Computed values

| Formula | System | Theory | Remark | Bader charge of the reacting O atom at the transition state [e] | Bader charge of the reacting Si atom at the transition state [e] | Bader charge of the reacting Cl atom at the transition state [e] | Bader charge of the reacting H atom at the transition state [e] |
|---|---|---|---|---|---|---|---|
| amorphous SiO₂ surface with 1.4 free OH/nm² | etch step (*O)2SiF2 + HCl(g) → (*O)SiClF2 + *OH (HCl breaking the Si-O back bond; once the site has reacted with 1 HF), site: Si, initial bonds: F 1.58 Å, F 1.58 Å, O 1.59 Å, O 1.60 Å, bond broken: 1.60 Å, cell area: 1.45 nm² | r2SCAN+rVV10 | one patch of a glass that a learned potential made; one site of one small amorphous model; the surface is metastable, as it has a lower form; charges from the smooth valence density | -1.56 | 3.23 | -0.64 | 0.61 |